DFT results

MnFeCo2As2 (space group P21/m) by GGA-PBE -> density 8.31 g/cm³, energy above competing phases 31 meV/atom, cohesive energy 4.32 eV/atom, states at Fermi level 0.44 per eV per atom
Nowotny phase Mo₅Si₃C by GGA-PBE -> volume 13.4 Å³/atom
ZnGeN₂ (space group Pmc2₁) by DD-r2SCANH with spin-orbit coupling -> excess of the least direct gap over the band gap by DD-r2SCANH 0.00 eV
CsNbCl₃ (space group P6₃/mmc) by GGA-PBE -> density 3.46 g/cm³, cohesive energy 3.70 eV/atom
Sc₃Pd₃BeSi₂ (space group P6̄2m) by r²SCAN -> shear modulus 65 GPa, Young's modulus 168 GPa
ScNbAl₄ (space group F4̄3m) by r²SCAN -> magnetic moment 0.00 μB/atom
LiAlSe₂ (space group Pna2₁) by HSE06 with spin-orbit coupling -> excess of the least direct gap over the band gap by HSE06 with spin-orbit coupling 0.00 eV, narrowing of HSE06's band gap by spin-orbit coupling 0.13 eV
Lu₂O₂Se (space group P3̄m1) by r2SCAN+rVV10 -> theoretical band gap 2.47 eV